Ca7Au3 (space group Pbca) by DFT (r2SCAN) => shear modulus 11 GPa, Young's modulus E 29 GPa